Relaxed structures from a DFT study of these cases:
- C on O's site with added H near the interface of amorphous HfO2 on amorphous InGaZn4O7
- C on O's site near the interface of amorphous HfO2 on amorphous InGaZn4O7

They can include metastable forms and reference structures, such as a clean host or a free molecule. Learned potentials proposed many of the starting structures, and made any amorphous part.

A periodic cell (CGa11Hf40In11O156Zn44, charge +3, net moment 1 μB), relaxed in r2SCAN:
263
Lattice="11 0 0 0 11 0 0 0 26.5684" pbc="T T T"
O 4.365 8.577 0.166
O 10.978 7.07 0.557
O 2.935 6.436 0.661
In 1.61 2.429 0.801
O 6.802 8.904 0.864
O 9.752 9.452 0.914
Zn 7.352 7.047 1.048
Zn 0.22 10.731 1.026
Zn 5.917 1.705 1.34
O 6.193 5.522 1.335
Zn 2.799 8.319 1.403
O 1.327 4.38 1.454
In 8.002 10.451 1.54
O 5.155 10.894 1.601
O 1.803 9.867 1.768
Zn 4.434 6.006 1.916
O 10.935 1.508 1.987
Zn 10.294 7.944 2.159
Zn 3.34 10.937 2.29
O 7.813 1.297 2.427
Zn 5.548 9.05 2.427
O 2.714 1.79 2.463
O 8.918 3.969 2.501
O 5.509 3.153 2.555
Ga 9.348 2.214 2.699
Zn 6.967 4.326 2.655
O 8.555 7.115 2.753
O 4.227 7.769 2.876
Zn 1.65 5.094 3.161
O 7.082 9.79 3.538
Zn 1.049 1.779 3.641
O 3.578 5.338 3.606
O 0.257 6.428 3.612
In 3.855 3.115 3.716
In 9.298 5.474 3.848
O 10.263 9.069 4.034
Zn 8.233 8.427 4.203
O 4.05 10.572 4.192
Zn 5.932 0.179 4.284
O 10.016 1.826 4.463
O 1.835 3.406 4.458
O 7.318 4.937 4.614
Ga 3.729 7.003 4.567
O 2.244 8.265 4.725
Zn 10.222 10.88 4.737
Ga 0.454 7.838 4.804
O 5.266 2.006 4.954
O 1.298 0.251 5.057
Ga 2.75 9.972 5.248
Zn 6.546 3.356 5.372
O 10.101 4.883 5.731
O 5.141 7.365 5.714
Zn 1.129 4.588 5.858
Zn 9.635 2.971 6.036
O 8.158 7.724 6.029
Zn 6.517 6.03 6.082
O 2.469 5.968 6.17
O 6.315 10.776 6.324
Ga 1.324 1.374 6.535
Zn 6.218 8.794 6.502
O 9.372 10.793 6.501
O 0.069 7.678 6.612
Zn 4.944 1.276 6.675
O 7.856 2.491 6.774
O 5.405 4.421 6.772
O 0.483 2.924 6.931
Ga 7.819 0.615 7.084
Zn 9.405 8.975 7.086
O 2.872 9.435 7.075
O 3.048 1.206 7.192
In 9.479 6.285 7.244
Zn 2.087 7.561 7.314
Zn 3.769 5.195 7.384
C 0.323 0.078 7.875
O 7.606 5.529 7.877
O 0.439 9.901 8.096
O 5.328 1.994 8.431
In 6.632 3.661 8.39
O 6.39 8.337 8.377
Ga 3.039 10.723 8.366
Zn 0.755 3.848 8.714
O 10.592 5.368 8.713
O 2.689 4.155 8.763
O 3.361 6.988 8.794
O 7.72 0.329 8.878
O 9.246 8.31 8.891
Zn 3.502 2.478 9.186
Zn 4.639 8.352 9.323
In 6.812 6.506 9.582
O 4.337 10.282 9.575
O 2.171 0.819 9.671
Ga 0.34 1.028 9.73
Zn 5.746 0.757 9.879
O 5.376 4.935 9.896
In 7.564 9.403 9.928
O 10.841 2.705 9.972
O 7.397 3.185 10.394
In 3.326 5.54 10.366
Ga 10.273 5.884 10.421
In 10.703 8.961 10.39
Zn 8.303 1.426 10.505
O 10.126 10.977 10.526
O 0.557 7.137 10.775
O 6.003 8.005 10.844
O 4.264 2.008 10.943
O 8.436 6.139 10.88
O 6.954 0.053 11.241
O 1.649 9.656 11.345
Zn 5.61 3.457 11.356
In 3.325 10.933 11.526
O 8.876 8.932 11.59
Zn 8.393 4.317 11.708
O 10.414 4.662 11.805
O 2.416 4.461 11.89
Zn 10.79 2.777 11.959
Zn 2.044 7.902 11.954
O 3.709 6.861 12.073
Zn 9.279 10.733 12.344
O 9.086 1.732 12.355
Zn 2.83 2.623 12.417
Zn 8.252 7.393 12.583
Ga 5.13 7.962 12.594
O 4.712 9.765 12.57
O 1.039 1.858 13.052
O 5.132 4.041 13.121
Zn 6.333 10.829 13.069
Zn 0.3 5.658 13.224
O 3.715 0.999 13.386
O 6.515 7.04 13.433
Zn 3.432 5.167 13.482
O 8.136 4.169 13.608
O 1.333 7.263 13.617
O 6.537 1.663 13.848
O 9.557 6.712 13.88
O 10.179 10.063 13.899
Zn 0.86 0.115 13.979
Ga 8.255 2.342 13.955
Zn 6.401 5.098 14.068
O 7.182 9.611 14.332
O 2.969 3.272 14.399
Zn 10.709 8.23 14.373
Zn 4.018 10.324 14.617
Hf 4.804 2.299 14.705
O 10.889 4.337 14.685
O 4.505 8.297 14.685
O 2.079 9.837 14.83
Hf 1.18 2.856 15.091
O 9.298 1.532 15.23
O 3.071 5.846 15.306
Hf 2.524 7.796 15.309
Hf 9.214 5.319 15.402
Hf 6.499 7.902 15.545
Hf 8.748 10.317 15.48
O 7.227 5.951 15.661
O 0.978 1.042 15.784
O 4.724 0.717 16.004
O 5.154 3.857 15.969
O 0.629 7.754 16.093
O 8.174 3.777 16.226
O 8.481 8.35 16.152
O 7.533 0.454 16.614
O 10.368 9.94 16.604
O 1.888 3.488 16.871
O 5.236 6.547 16.99
O 5.863 9.103 17.048
Hf 1.376 10.353 16.977
Hf 3.43 4.848 17.064
O 2.905 8.836 17.074
Hf 8.74 2.097 17.247
O 9.736 6.014 17.178
Hf 6.582 4.718 17.408
Hf 10.202 7.988 17.529
Hf 5.797 0.096 17.695
O 10.209 3.507 18.087
O 1.983 0.769 18.187
Hf 4.412 7.954 18.182
O 10.118 0.984 18.308
O 7.214 2.867 18.327
O 2.925 6.305 18.365
O 4.833 4.277 18.459
Hf 0.885 2.361 18.555
O 0.536 9.282 18.624
O 7.614 5.847 18.762
O 8.815 8.666 18.949
O 4.623 9.924 18.953
O 7.389 0.258 19.068
O 5.069 1.519 19.221
Hf 9.51 5.138 19.217
O 2.209 3.823 19.348
O 0.164 6.737 19.258
Hf 9.254 10.631 19.616
O 5.563 7.446 19.826
Hf 4.126 3.269 20.078
Hf 1.738 5.672 20.151
Hf 7.124 2.001 20.326
Hf 7.61 7.699 20.277
O 8.572 3.643 20.405
O 0.514 2.013 20.52
Hf 1.065 8.851 20.476
Hf 4.313 0.003 20.579
O 2.353 10.377 20.642
O 2.644 7.558 20.747
O 10.845 4.682 20.801
O 8.891 1.138 20.882
O 8.893 6.403 20.957
O 10.785 10.354 21.049
O 5.841 3.438 21.115
O 3.289 1.725 21.15
O 3.524 4.995 21.254
O 8.263 9.525 21.305
O 6.096 0.548 21.484
Hf 9.915 2.756 21.601
Hf 4.645 7.338 21.686
Hf 1.534 0.825 21.859
O 4.687 9.426 21.859
O 10.906 7.913 22.055
O 6.669 7.948 22.163
O 1.347 5.846 22.359
Hf 10.124 5.896 22.502
O 7.808 2.523 22.717
O 5.699 5.873 22.701
Hf 6.558 10.006 22.693
O 1.61 3.074 22.884
Hf 9.871 9.847 22.881
O 10.788 1.1 23.015
Hf 6.468 4.048 22.987
O 1.464 9.66 22.968
Hf 2.826 4.524 23.151
O 10.227 3.913 23.265
O 3.562 7.35 23.396
Hf 1.524 7.642 23.441
O 8.216 5.451 23.455
O 4.556 3.431 23.622
O 8.239 10.84 23.604
O 2.504 0.855 23.703
O 8.828 8.209 23.781
Hf 7.067 7.054 24.096
O 5.678 0.574 24.28
Hf 0.386 2.475 24.53
O 10.95 6.688 24.492
O 6.023 8.876 24.517
Hf 7.705 1.485 24.648
Hf 4.04 1.816 24.834
O 2.439 5.652 24.833
O 10.717 9.681 24.793
Hf 1.804 10.396 24.921
O 7.096 3.542 25.002
Zn 9.031 4.164 24.955
O 9.463 2.064 25.206
O 5.58 6.105 25.307
O 2.105 8.404 25.28
O 2.305 2.92 25.46
Hf 3.887 7.138 25.459
Hf 9.854 8.044 25.633
O 10.881 4.118 25.767
O 3.601 10.989 25.83
O 8.21 6.917 25.896
O 0.838 0.842 26.038
Hf 5.502 10.152 26.065
Zn 5.825 4.361 26.28
O 7.167 0.45 26.397
O 4.959 2.604 26.424
Hf 1.077 5.58 26.389

A periodic cell (CGa11Hf40In11O156Zn44, charge +3, net moment 1 μB), relaxed in r2SCAN:
263
Lattice="11 0 0 0 11 0 0 0 26.5684" pbc="T T T"
O 4.344 8.572 0.221
O 10.932 7.12 0.598
In 1.466 2.477 0.826
O 9.692 9.517 0.841
O 2.826 6.461 0.852
O 6.783 8.919 0.897
Zn 0.181 10.745 1.012
Zn 7.401 7.067 1.103
O 6.243 5.519 1.329
Zn 5.906 1.745 1.354
O 1.125 4.418 1.433
Zn 2.813 8.388 1.483
In 7.956 10.498 1.567
O 5.147 10.93 1.572
O 1.807 9.953 1.743
O 10.878 1.51 1.994
Zn 4.534 6.022 1.969
Zn 10.173 8.054 2.132
Zn 3.334 0.049 2.234
O 7.804 1.364 2.436
O 2.614 1.898 2.53
O 5.446 3.217 2.513
Zn 5.532 9.071 2.464
O 8.96 4.031 2.668
Zn 6.996 4.3 2.666
Zn 1.796 5.634 2.657
Ga 9.34 2.266 2.784
O 8.566 7.151 2.781
O 4.251 7.733 2.936
O 3.488 5.299 3.608
O 7.08 9.815 3.562
Zn 1.013 1.679 3.653
In 3.848 3.137 3.759
O 0.405 6.234 3.926
O 10.354 9.044 3.948
In 9.205 5.571 4.09
O 4.032 10.609 4.082
Zn 5.9 0.171 4.332
Zn 8.23 8.507 4.33
O 10.112 1.793 4.504
O 7.221 4.884 4.595
Ga 3.727 6.969 4.646
O 2.278 8.3 4.716
Ga 0.492 7.873 4.825
Zn 10.284 10.837 4.786
O 5.25 2.017 4.949
O 1.973 3.097 5.028
O 1.309 0.2 5.221
Ga 2.81 10.002 5.226
Zn 6.583 3.312 5.399
Zn 1.135 4.912 5.43
O 8.506 7.12 5.66
O 5.191 7.353 5.705
O 10.223 4.698 5.885
O 2.601 6.026 6.14
Zn 6.635 6.097 6.077
O 8.962 10.406 6.119
Zn 9.704 2.826 6.18
Ga 1.63 1.756 6.274
O 6.105 10.799 6.37
Zn 4.957 1.393 6.728
O 7.853 2.378 6.736
O 0.213 7.738 6.658
Zn 5.476 8.957 6.73
O 5.456 4.396 6.775
Ga 7.734 0.482 6.986
O 3.373 9.464 6.971
O 3.092 1.214 7.207
Zn 3.733 4.946 7.261
In 9.575 6.309 7.298
Zn 9.779 9.173 7.292
O 0.263 2.219 7.394
Zn 2.175 7.56 7.389
O 7.661 5.529 7.92
C 0.356 10.259 8.104
In 6.661 3.676 8.405
O 6.357 8.35 8.372
O 1.3 9.567 8.448
Ga 3.045 10.732 8.364
O 5.332 2.04 8.508
Zn 0.671 3.801 8.687
O 2.634 4.138 8.702
O 7.832 0.288 8.784
O 10.719 5.439 8.756
O 3.296 7.148 8.94
O 9.322 8.266 8.902
Ga 0.279 1.077 9.23
Zn 3.441 2.466 9.239
Zn 4.655 8.401 9.505
O 2.12 0.903 9.626
In 6.826 6.519 9.588
O 4.299 10.331 9.643
Zn 5.728 0.81 9.947
O 10.659 2.64 9.905
O 5.368 4.963 9.899
In 7.608 9.425 9.862
In 3.313 5.57 10.327
O 10.193 10.996 10.323
Zn 8.418 1.465 10.357
O 7.412 3.195 10.392
Ga 10.315 5.911 10.46
In 10.747 9.004 10.578
O 8.47 6.156 10.895
O 0.568 7.171 10.896
O 6.074 8.026 10.883
O 4.249 2.04 10.988
O 7.01 0.088 11.176
Zn 5.621 3.496 11.352
In 3.272 10.985 11.542
O 8.862 8.982 11.584
O 1.593 9.722 11.638
Zn 8.447 4.306 11.692
Zn 10.843 2.695 11.834
O 10.462 4.625 11.788
O 2.439 4.494 11.86
Zn 2.099 7.921 12.037
O 3.744 6.88 12.076
O 9.097 1.74 12.301
Zn 9.275 10.799 12.261
Zn 2.83 2.66 12.411
O 4.712 9.792 12.544
Zn 8.259 7.415 12.581
Ga 5.146 7.991 12.628
O 1.055 1.871 13.031
Zn 6.345 10.838 13
O 5.149 4.053 13.128
Zn 0.298 5.642 13.227
O 3.7 1.001 13.417
O 6.529 7.047 13.445
Zn 3.453 5.191 13.473
O 8.162 4.177 13.6
O 1.347 7.232 13.669
O 6.541 1.664 13.813
O 10.177 10.073 13.82
Zn 0.914 0.061 13.876
Ga 8.264 2.347 13.899
O 9.566 6.72 13.886
Zn 6.435 5.105 14.052
O 7.163 9.613 14.29
O 2.974 3.295 14.386
Zn 10.725 8.248 14.357
Zn 4.028 10.326 14.612
Hf 4.81 2.297 14.687
O 10.893 4.342 14.712
O 4.5 8.299 14.678
O 2.094 9.818 14.853
Hf 1.177 2.837 15.049
O 9.282 1.539 15.195
O 3.093 5.843 15.319
Hf 9.232 5.332 15.426
Hf 2.522 7.784 15.354
Hf 8.73 10.352 15.395
Hf 6.49 7.894 15.542
O 0.977 1.018 15.717
O 7.238 5.949 15.666
O 4.739 0.725 16
O 5.149 3.844 15.979
O 0.616 7.787 16.113
O 8.465 8.371 16.125
O 8.19 3.793 16.243
O 10.337 9.966 16.517
O 7.53 0.453 16.581
O 1.879 3.459 16.853
Hf 1.344 10.37 16.941
O 5.255 6.553 16.995
O 5.848 9.105 17.028
Hf 3.426 4.802 17.051
O 2.871 8.828 17.131
Hf 8.728 2.088 17.227
O 9.754 6.046 17.218
Hf 6.573 4.707 17.407
Hf 10.128 8.055 17.478
Hf 5.809 0.089 17.68
O 1.978 0.781 18.142
O 10.21 3.517 18.087
Hf 4.411 7.941 18.189
O 10.125 1.001 18.279
O 7.207 2.85 18.32
O 2.93 6.275 18.345
Hf 0.891 2.37 18.539
O 4.828 4.255 18.468
O 0.358 9.415 18.615
O 7.601 5.824 18.776
O 8.753 8.664 18.93
O 7.421 0.258 19.038
O 4.664 9.899 18.951
O 5.06 1.498 19.223
Hf 9.487 5.117 19.222
O 2.227 3.806 19.343
O 0.267 6.891 19.359
Hf 9.301 10.616 19.575
O 5.56 7.433 19.841
Hf 4.124 3.234 20.08
Hf 1.784 5.676 20.14
Hf 7.131 1.968 20.32
Hf 7.6 7.697 20.29
O 8.579 3.627 20.388
Hf 1.01 8.757 20.387
O 0.547 1.991 20.517
O 2.336 10.31 20.544
Hf 4.295 10.962 20.561
O 2.675 7.569 20.71
O 10.873 4.695 20.762
O 8.911 1.108 20.861
O 8.917 6.408 20.943
O 5.84 3.413 21.107
O 10.809 10.319 21.052
O 3.274 1.668 21.169
O 3.555 5.037 21.224
O 8.273 9.506 21.301
O 6.094 0.509 21.458
Hf 9.937 2.724 21.576
Hf 4.63 7.339 21.689
Hf 1.528 0.711 21.811
O 4.643 9.417 21.894
O 10.889 7.961 22.091
O 6.649 7.953 22.176
O 1.351 5.912 22.368
Hf 10.154 5.881 22.475
O 7.804 2.501 22.69
O 5.686 5.863 22.718
Hf 6.509 10.011 22.724
Hf 9.801 9.843 22.835
O 10.792 1.122 22.948
O 1.694 3.254 22.968
Hf 6.487 4.039 22.967
O 1.632 9.692 22.968
O 10.243 3.91 23.208
Hf 2.927 4.67 23.168
O 8.223 5.46 23.438
O 3.522 7.236 23.417
Hf 1.499 7.712 23.451
O 4.578 3.444 23.631
O 8.208 10.835 23.601
O 2.342 0.973 23.751
O 8.785 8.226 23.796
Hf 7.046 7.04 24.109
O 5.661 0.547 24.26
Hf 0.477 2.447 24.466
O 10.945 6.686 24.529
O 5.976 8.849 24.537
Hf 7.705 1.489 24.649
O 10.76 9.628 24.699
Hf 4.014 1.849 24.838
Zn 9.055 4.113 24.885
Hf 1.805 10.413 24.94
O 7.115 3.551 24.979
O 2.473 5.607 24.968
O 9.49 2.045 25.117
O 5.536 6.109 25.328
O 2.112 8.398 25.299
Hf 3.842 7.132 25.518
O 2.329 2.875 25.568
Hf 9.815 8.075 25.625
O 10.884 4.079 25.712
O 3.603 10.982 25.79
O 8.183 6.936 25.904
O 0.798 0.829 26.039
Hf 5.498 10.15 26.069
Zn 5.851 4.369 26.272
Hf 0.962 5.605 26.329
O 7.167 0.445 26.384
O 5.016 2.594 26.383

A periodic cell (CGa11Hf40In11O156Zn44, charge +3, net moment 1 μB), relaxed in r2SCAN:
263
Lattice="11 0 0 0 11 0 0 0 26.5684" pbc="T T T"
O 4.381 8.612 0.158
O 10.982 7.082 0.559
O 2.963 6.46 0.663
In 1.508 2.454 0.875
O 6.811 8.94 0.857
O 9.747 9.453 0.901
Zn 7.362 7.073 1.067
Zn 0.198 10.732 1.057
O 6.196 5.532 1.309
Zn 5.921 1.753 1.408
Zn 2.82 8.331 1.397
O 1.349 4.424 1.51
In 8.013 10.482 1.546
O 5.166 10.939 1.566
O 1.825 9.886 1.698
Zn 4.426 5.953 1.915
O 10.897 1.513 2.037
Zn 10.235 7.9 2.177
Zn 3.341 10.971 2.233
O 7.807 1.374 2.35
Zn 5.566 9.091 2.408
O 2.649 1.779 2.514
O 5.439 3.227 2.556
O 8.931 4.048 2.648
Zn 6.97 4.341 2.643
Ga 9.328 2.284 2.741
O 8.483 7.171 2.749
O 4.271 7.773 2.828
Zn 1.536 5.092 3.266
O 3.507 5.372 3.624
O 7.074 9.854 3.554
Zn 1.014 1.74 3.744
In 3.781 3.142 3.709
O 0.169 6.411 3.705
O 10.292 9.05 3.991
In 9.127 5.614 4.066
O 4.005 10.496 4.112
Zn 8.197 8.503 4.288
Zn 5.841 0.134 4.356
O 9.983 1.775 4.485
O 1.776 3.407 4.491
Ga 3.768 7.042 4.482
O 7.155 4.889 4.592
Zn 10.124 10.845 4.664
Ga 0.439 7.836 4.838
O 2.257 8.207 4.786
O 5.146 1.983 4.941
O 1.238 0.151 5.16
Ga 2.751 9.95 5.245
Zn 6.449 3.319 5.341
O 8.406 7.182 5.694
O 5.082 7.329 5.731
O 10.048 4.773 5.831
Zn 0.995 4.454 5.949
Zn 9.535 2.891 6.056
Zn 6.585 6.111 6.063
O 8.91 10.498 6.149
O 2.31 5.815 6.336
O 6.019 10.786 6.415
Ga 1.182 1.156 6.736
Zn 4.803 1.381 6.705
O 7.751 2.388 6.736
O 0.151 7.783 6.684
Zn 5.424 8.934 6.736
O 5.383 4.376 6.769
Ga 7.641 0.499 7.021
O 0.345 2.717 7.01
O 3.262 9.387 7.026
O 2.954 1.113 7.238
Zn 3.644 4.836 7.227
Zn 9.707 9.17 7.199
In 9.527 6.298 7.295
Zn 2.156 7.471 7.366
C 0.385 10.487 7.816
O 7.603 5.514 7.888
In 6.638 3.647 8.351
O 6.318 8.308 8.371
Ga 3.121 10.665 8.426
O 5.307 2.001 8.469
O 1.095 9.813 8.524
O 10.597 5.228 8.74
O 7.796 0.318 8.84
Zn 0.643 3.576 8.807
O 2.61 4.061 8.797
O 9.249 8.246 8.809
O 3.197 7.168 9.011
Zn 3.525 2.455 9.293
Zn 4.617 8.339 9.508
In 6.795 6.474 9.564
O 4.468 10.296 9.62
O 2.331 0.854 9.751
O 5.357 4.92 9.913
In 7.496 9.394 9.881
Zn 5.99 0.922 9.953
O 10.791 2.33 10.022
Zn 8.838 1.563 10.148
O 7.469 3.103 10.312
In 3.275 5.527 10.314
Ga 10.279 5.826 10.41
In 10.593 8.851 10.412
O 10.169 10.86 10.46
Ga 0.742 0.765 10.664
O 0.538 7.11 10.81
O 8.435 6.07 10.862
O 6.031 7.945 10.887
O 4.412 2.024 11.017
O 7.098 0.018 11.282
Zn 5.677 3.52 11.359
O 1.644 9.831 11.427
O 8.79 8.835 11.535
In 3.512 10.961 11.52
Zn 8.377 4.248 11.695
O 10.433 4.658 11.827
O 2.417 4.438 11.863
Zn 2.053 8.001 11.904
Zn 10.803 2.837 12.015
O 3.674 6.883 12.064
Zn 9.04 10.739 12.21
O 9.139 1.788 12.337
O 1.163 1.483 12.385
Zn 2.905 2.615 12.377
Zn 8.209 7.306 12.558
Ga 5.127 7.918 12.631
O 4.768 9.727 12.591
O 5.124 4.043 13.127
Zn 6.34 10.838 13.069
Zn 0.294 5.729 13.221
O 3.801 0.98 13.411
Zn 3.433 5.189 13.421
O 6.496 6.996 13.481
O 8.126 4.19 13.613
O 1.312 7.356 13.565
Zn 0.866 0.09 13.837
O 10.107 10.12 13.757
O 6.568 1.662 13.868
Ga 8.287 2.359 13.92
O 9.552 6.73 13.88
Zn 6.384 5.058 14.167
O 2.902 3.209 14.334
Zn 10.672 8.303 14.317
O 7.161 9.603 14.338
Zn 4.03 10.322 14.639
Hf 4.828 2.295 14.69
O 10.903 4.352 14.659
O 4.495 8.301 14.708
O 2.073 9.852 14.806
O 9.29 1.549 15.228
O 3.026 5.847 15.236
Hf 1.248 3.02 15.317
Hf 2.485 7.816 15.285
Hf 9.241 5.368 15.436
Hf 8.748 10.362 15.407
O 1.024 1.107 15.549
Hf 6.509 7.922 15.549
O 7.266 5.984 15.722
O 5.205 3.913 15.909
O 4.742 0.751 16.023
O 0.595 7.725 16.04
O 8.507 8.394 16.141
O 8.228 3.81 16.248
O 10.417 9.987 16.457
O 7.556 0.451 16.614
Hf 1.379 10.439 16.897
O 1.988 3.612 16.989
Hf 3.556 4.989 17.042
O 5.183 6.555 16.966
O 2.86 8.877 17.064
O 5.864 9.112 17.05
Hf 8.765 2.093 17.23
O 9.772 6.059 17.226
Hf 6.628 4.691 17.431
Hf 10.197 8.066 17.485
Hf 5.82 0.121 17.704
O 1.954 0.899 18.061
O 10.273 3.537 18.05
Hf 4.394 8.007 18.181
O 10.125 1.01 18.31
O 7.219 2.845 18.303
O 2.946 6.346 18.365
O 4.854 4.261 18.454
O 0.463 9.422 18.562
Hf 0.877 2.42 18.679
O 7.613 5.829 18.77
O 8.809 8.687 18.926
O 4.609 9.959 18.927
O 7.398 0.261 19.074
O 5.068 1.536 19.23
Hf 9.513 5.158 19.241
O 0.259 6.904 19.327
O 2.207 3.826 19.478
Hf 9.28 10.64 19.617
O 5.581 7.494 19.798
Hf 4.136 3.276 20.097
Hf 1.77 5.713 20.186
Hf 7.133 1.997 20.333
O 8.612 3.633 20.349
Hf 7.622 7.742 20.289
Hf 1.032 8.813 20.381
Hf 4.301 0.004 20.576
O 0.514 2.001 20.589
O 2.335 10.376 20.556
O 2.678 7.623 20.703
O 10.868 4.724 20.78
O 8.9 1.131 20.886
O 8.923 6.437 20.937
O 10.809 10.348 21.05
O 5.857 3.445 21.119
O 3.287 1.709 21.183
O 3.602 5.112 21.217
O 8.281 9.533 21.292
O 6.096 0.559 21.475
Hf 9.895 2.756 21.651
Hf 4.653 7.344 21.66
Hf 1.539 0.747 21.873
O 4.668 9.447 21.864
O 10.921 7.981 22.067
O 6.664 7.981 22.156
O 1.377 5.927 22.336
Hf 10.157 5.932 22.511
O 7.854 2.559 22.676
O 5.727 5.886 22.677
Hf 6.529 10.041 22.719
Hf 9.85 9.861 22.87
O 10.8 1.148 22.993
O 1.712 3.256 22.981
Hf 6.508 4.074 22.991
O 1.583 9.738 22.983
Hf 2.941 4.682 23.158
O 10.275 3.958 23.256
O 8.243 5.482 23.432
O 3.555 7.289 23.369
Hf 1.528 7.72 23.443
O 4.6 3.477 23.648
O 8.237 10.871 23.578
O 2.368 0.993 23.783
O 8.824 8.238 23.777
Hf 7.08 7.072 24.091
O 5.689 0.581 24.257
Hf 0.507 2.486 24.518
O 10.961 6.716 24.474
O 6.005 8.878 24.509
Hf 7.738 1.5 24.672
O 10.753 9.661 24.747
Hf 4.039 1.879 24.868
Zn 9.105 4.149 24.945
O 2.463 5.666 24.878
O 7.16 3.569 24.981
Hf 1.816 10.434 24.973
O 9.516 2.086 25.143
O 5.588 6.112 25.275
O 2.141 8.426 25.274
Hf 3.907 7.168 25.462
O 2.365 2.911 25.605
Hf 9.86 8.057 25.64
O 3.625 0.019 25.798
O 10.949 4.1 25.784
O 8.208 6.944 25.891
O 0.815 0.848 26.074
Hf 5.528 10.182 26.056
O 7.238 0.415 26.348
Zn 5.883 4.383 26.265
O 5.08 2.592 26.399
Hf 1.11 5.588 26.434
